Calculated properties

## Ra₃SrPo₄ (Cmmm, #65)
r2SCAN+rVV10 shifted to the HSE06 gap results
calculated onset above band gap: 0.16 eV
onset of direct absorption at 10 per μm: 2.70 eV
direct absorption at 589 nm: 0.00 per μm
efficiency of an ideal solar cell 0.5 μm thick by direct absorption: 14.8 %

## ScMg₂CSb (P4/mmm, #123)
r²SCAN results
absorption of a small sphere in water (400 to 700 nm): 11 μm²/μm³
absorption of a small sphere in water (700 to 1350 nm): 3.3 μm²/μm³

## Y₂RhAgGa₄ (Amm2, #38)
r²SCAN results
width of hyperbolic range: 0.00 eV
mean interband ε2 from 800 to 2500 nm: 30

## La₂AgZn₄Al₃ (P4̄m2, #115)
r²SCAN results
permittivity at 633 nm (ε1): -2.9
permittivity at 633 nm (ε2): 23

## Ce₂VO₂Se₂ (C2/m, #12)
r²SCAN results
site moments (Ce): 0.96 μB
site moments (V): 2.08 μB

## Ca₄La (R3̄m, #166)
r²SCAN results
shear modulus: 10.9 GPa
Young's modulus: 27.5 GPa
Poisson ratio: 0.26
density: 2.35 g/cm³
hydrostatic bulk modulus: 19.3 GPa
universal anisotropy index: 3.9

## CaSc₂S₄ (Cmcm, #63)
r²SCAN results
electrons per atom (filled shells, Sc 3d): 1.6
electrons per atom (filled shells, S 3p): 5.0
band centre from the valence band top (filled shells, S 3p): -2.27 eV

## Ba3YPd2O9 (P63/mmc)
r²SCAN results
resistivity times mean free path along worst axis: 127 ×10⁻¹⁶ Ω m²
spin polarisation of current: -96 %

## CaMg14VO16 (Pmmm)
r2SCAN+U shifted to the HSE06 gap results
refractive index at long wavelengths: 1.75
electronic permittivity: 3.06
refractive index at 589 nm: 1.77
birefringence at long wavelengths: 0.015
birefringence at 589 nm: 0.018
Abbe number: 52

## MgZrPd2Al2 (P-3m1)
r²SCAN results
volume: 16.9 Å³ per atom

## GePTe (Pnna, #52)
r2SCAN+rVV10 results
electron mass (along c): 0.48 m_e
electron mass (along a): 0.54 m_e
electron mass (along b): 2.0 m_e

## molybdenum trichloride oxide (P2₁/c, #14)
r2SCAN+U+rVV10 results
bulk modulus: 15 GPa